DFT results

With DFT (LDA), we obtain for Sc3ZrCo8 [R3m] (remark: doubtful: the cells may be in different spin or electronic states, so their differences needn't come from the stated change) a density of electronic states g(E) within roughly 0.4 eV on either side of the Fermi level of 1.312 states/eV per atom.